Formula	System	Method	Remark	Result
reaction Ti(N(CH3)2)3(Cp)* → Ti(cyclo[CCHCHCHCH])(N(CH3)2)3* + H* on Si-terminated C54-TiSi2(111) precovered with 13.2 H per nm²	1.82 nm² cell	harmonic transition-state theory on optB88-vdW//rev-vdW-DF2	the same calculation in rev-vdW-DF2 missed its lab check on clean surfaces' barriers; the layer has a lower arrangement that the search missed; the surface itself rearranges; counts from the reactant's rearranged layer; the top may be too high, as its layer is in a higher form than the reactant's; the search may have missed a lower arrangement of the layer; may include a further rebuilding of the surface; may be too fast, as any rise to the separated fragments isn't counted	log10 of the probability of reaction per impinging gas molecule at 300 °C, provided the layer does not block it -11.2
β-Si3N4(0001) with 6.0 NH2 and 6.0 NH per nm²	etch step (*N)ZrF3 + HF(g) + H2O(g) → *NH + H2O(g) + ZrF4(g) (HF breaking the last Zr-N back bond, with H2O as the proton's relay; once the site has reacted with 2 HF; Zr in place of the reacting Si atom; the site also has a dative bond to *NH2), 1.50 nm² cell	HSE06-D3(BJ)//r²SCAN+rVV10	not checked against measurements	total binding energy of the two coadsorbed reactants relative to the free molecules and surface (negative if bound) -1.47 eV; net energy change from isolated reactants to isolated products 0.51 eV; reaction energy ΔEr (free reactants to adsorbed products, desorption excluded) -1.96 eV; ΔE_des for removal of both gas-phase products 2.47 eV